* GdSbO4 (P2/c): DFT (r2SCAN) bulk modulus B0 132 GPa
* RuPtZnAl (F-43m), neutral Al vacancy, 32-atom cell: DFT (r2SCAN) mean radial displacement of the defect's first coordination shell (positive outward) -0.006 Å, maximum atomic displacement in the host lattice 0.045 Å
* MoSi3C4(010) surface (Cm), film 6.1 angstroms in thickness: DFT (LDA) (remark: doubtful: it includes the strain energy of another functional's geometry) surface energy per unit area 2.5 J m⁻²
* Pt3In (C2/m), neutral Pt vacancy (site 3 of 3), 32-atom cell: AM05 density of states within about 0.4 eV of the Fermi energy 0.613 states/eV per atom
* Pb2SnSTe2 (P3m1): PET-OMat-S (machine-learned potential) C11 47.25 GPa, C12 32.99 GPa, C13 21.90 GPa, C33 35.76 GPa, C44 -9.01 GPa
* Ba2TiMnSe6 (P-3m1): SevenNet-0 (machine-learned potential) (remark: not the ground state; without LO-TO splitting) highest-frequency Γ mode without LO–TO splitting 253 1/cm
* Cs2Te3(110) surface (Cmc21), film 20.6 angstroms in thickness: DFT (PBEsol) surface energy per unit area 0.2 J m⁻²
* Mg14MnBi (P-6m2), V(Mg)⁰ (next to 12 Mg), 32-atom cell, μi = μi(pure element): hybrid DFT (HSE06) (remark: doubtful: it includes the strain energy of another functional's geometry) defect formation enthalpy ΔHf 0.8 eV
* Nb2B3 (Cmcm), (001) surface, 7.8 Å film: DFT (PBEsol) surface energy per unit area 3.4 J m⁻²
* Mg2RuH6(111) surface (Fm-3m), film 15.2 angstroms in thickness: hybrid DFT (HSE06) calculated lowest direct band-gap energy E_dir 4.492 eV
* AgBiTe2 (R-3m), P(Te), site fraction 1/14: DFT (LDA) (remark: doubtful: it includes the strain energy of another functional's geometry) substitutional energy 0.8 eV
* CsSrSb (P4/nmm): DFT (PBEsol) CBM effective mass 0.22 m₀
* ordered VSnS1.5Se2.5 (Cm), two-dimensional structure, 2L: r2SCAN+D3(BJ) density of states within about 0.2 eV of the Fermi energy 0.285 states/eV per atom, near-EF spin polarization 66.54 %, max. atomic spin moment ms 1.224 Bohr magnetons
* ordered Hf0.5Ti1.5CN (P4mm): DFT (PBEsol) atomic volume 10 Å3/atom
* SnGeSi4 (P-3m1): OFR2 density of states within about 0.4 eV of the Fermi energy 0.102 states/eV per atom
* ordered Mg0.4Zn0.6Te(100) surface (I-4m2), film 8.8 angstroms in thickness: DFT (LDA) (remark: doubtful: it includes the strain energy of another functional's geometry) surface energy per unit area 0.4 J m⁻²
* Ag9Cu (P4/mmm): PET-OMAD-S (machine-learned potential) atomic volume 16 Å3/atom
* PuOsB4(010) surface (Cmmm), film 9.4 angstroms in thickness: hybrid DFT (HSE06) (remark: not the ground state) E_vac − EF 3.1 eV
* Mg2InBi(100) surface (Pmmn), film 13.3 angstroms in thickness: DFT (PBEsol) (remark: doubtful: the cells may differ in a second way, such as a distortion that only some of them made, so their differences needn't come from the stated change) E_vac − EF 3.8 eV
* SrCu2O3 (Cmmm): HSEsol density of states within about 0.4 eV of the Fermi energy 0.235 states/eV per atom
* Ti4InC2P(11-20) surface (P-6m2), film 4.7 angstroms in thickness: r2SCAN+SOC E_vac − EF 4.0 eV
* BiSbS3 (C2/m), two-dimensional structure, 2L: N12-SX calculated energy band gap 1.9 eV
* TlSn2Br5 (Fmmm), Cd substituting for Tl, 1 in 4: PBEsol+SOC total spin moment per cell 1 Bohr magnetons, max. atomic spin moment ms 0.311 Bohr magnetons, highest atom-resolved orbital moment mL in absolute value 0.001 Bohr magnetons
* Bi2SO6(001) surface (C2/c), film 3.9 angstroms in thickness: hybrid DFT (HSE06) calculated lowest direct band-gap energy E_dir 5.167 eV